compound & symmetry & system & theory & remark & result \\
\hline
Cu5Zr & No. 216 & DFT-r2SCAN optimised crystal structure & r²SCAN + spin-orbit coupling + Boltzmann transport with a constant relaxation time & the same calculation in r2SCAN missed its lab check on Hall coefficients for a constant mean free path; the mean Hall coefficient's sign depends on the scattering that is assumed & normal Hall coefficient at 295 K (low field, negative for n-type conduction) -0.574 ×10⁻¹⁰ m³/C \\
RhSc3C4 & No. 12 & r2SCAN-relaxed structure, c < a < b & LAK + Boltzmann transport with a constant relaxation time & the same calculation in r2SCAN missed its lab check on Hall coefficients for a constant mean free path; so anisotropic that a polycrystal's value can lie far from the mean & orientationally averaged weak-field ordinary Hall coefficient at 295 K 11.6 ×10⁻¹⁰ m³/C \\